Compound  Symmetry  Functional  Result
CaMnB2O5  P21/c  r2SCAN+U and HSE06  static dielectric constant 9.2
TlTmSe2  R-3m  r2SCAN+rVV10  average phonon frequency of the Tl atoms 44 cm^-1; average phonon frequency of the Tm atoms 101 cm^-1; average phonon frequency of the Se atoms 134 cm^-1